First-principles data

- SiH3OCH3 adsorbate on the Si termination of HfSi(210) (axis convention b < c < a): detailed balance with unit sticking on optB88-vdW//rev-vdW-DF2 (remark: the same calculation in rev-vdW-DF2 missed its lab check on binding energies) log10(k_d/s⁻¹) for desorption at 200 °C 0.7, log10(k_d/s⁻¹) for desorption at 300 °C 3.6, log10(k_d/s⁻¹) for desorption at 400 °C 5.6
- elemental silicon, bismuth on a lattice site paired with platinum on a lattice site, charge 0, spin 1/2, about Cs symmetry, nucleus: Pt with 3 Si at 2.31 to 2.33 Å and 1 Bi at 2.65 Å, part of the defect and with the most spin: DFT-HSE06 (remark: transition-metal guests' couplings missed their lab check; the ground state is unsure; the orbital term is left out, and may be large) anisotropic ¹⁹⁵Pt hyperfine coupling constant b (A∥ = a + 2b) 140 MHz
- amorphous In-Ga mixed oxide with a molar In-to-Ga ratio of 3:1, O atom (of a hydroxyl; neighbours Ga at 2.04 Å (which has 5 O), In at 2.17 Å (5 O), In at 2.49 Å (5 O); H at 1.002 Å; 1.0 Å from the defect) at an O vacancy holding two H (charge +2; as one H on metal and a hydroxyl; the missing O was bonded to 3 In and 1 Ga; nearest metals Ga at 2.0 Å, In at 2.1 Å, In at 2.2 Å, In at 2.4 Å and In at 3.6 Å): DFT-r2SCAN (remark: such values missed their lab check; a learned potential made the glass) C_Q(¹⁷O) -4.41 MHz, quadrupolar asymmetry 0.77
- the first transition state in the aqueous cleavage of the Si-N bond of Si(OH)2F-NHSiH3 (a cluster model of silicon nitride) by water (helped by NH3), 3 further explicit waters, etchant at 1 mol/L, associative path; at this point: Si-O forms and H transfer: B3LYP-D4/C-PCM internuclear distance of the scissile Si–N bond to the leaving group 1.722 angstrom, imaginary frequency magnitude 132 cm-1, d(Si–O) of the forming bond 2.366 angstrom, ∠(incoming group···central atom–leaving group) 84 degrees
- the gas-phase ligand exchange RuOF4 + Al(CH3)2Cl → RuOClF3 + Al(CH3)2F: transition-state theory with Eckart tunneling on ωB97M-V//ωB97X-D3(BJ) (remark: not checked against measurements; overstated, as the saddle lies below the reactants) log10 of the ratio of reaction rate to collision rate at 100 °C in the high-pressure limit -0.6, log10 of the ratio of reaction rate to collision rate at 200 °C in the high-pressure limit -1.6, log10 of the ratio of reaction rate to collision rate at 300 °C in the high-pressure limit -2.2, log10 of the ratio of reaction rate to collision rate at 400 °C in the high-pressure limit -2.7
- o-hafnium dioxide [Pca21], nitrogen incorporated on the oxygen sublattice paired with strontium incorporated on the hafnium sublattice, charge 0, spin 1/2, on the O site with 3 Hf at a mean 2.10 Å, about C1 symmetry, nucleus: N with 1 O at 1.38 Å, 2 Hf at 2.16 to 2.17 Å and 1 Sr at 2.71 Å, part of the defect and with the most spin: r²SCAN on HSE06 geometries (remark: the electron may be partly the host's own; in a test radical the isotropic part was over 25% off the all-electron value) ¹⁴N isotropic hyperfine coupling constant 51.5 MHz, dipolar hyperfine coupling T of ¹⁴N (A∥ = A_iso + 2T) 39.6 MHz
- aqueous hydrolysis of the Si–O bond in the Sn silicate model cluster Si(OH)3-OSn(OH)3 with the assistance of H3PO4, 3 further explicit waters, etchant at 1 mol/L, an alternative to the lowest path found, associative path: r²SCAN-D4/SMD//B3LYP-D4 (remark: this method missed its lab check; the metal has fewer neighbors than in many solids, so may react far more easily than its film; the metal may hold too few waters; forms with a further bridge, which can be much lower, were left out) maximum Gibbs energy rise from the reactants or any minimum to a later transition state at 25 °C 63.8 kJ/mol
- 4H-SiC(11-20) with 1.9 F per nm² adsorbed onto the initially bare surface, 1.07 nm² cell: r²SCAN+rVV10 (remark: this method missed its lab check on level shifts) vacuum-level shift ΔE_vac from the unmodified surface, with the slab-interior potential as reference 0.28 eV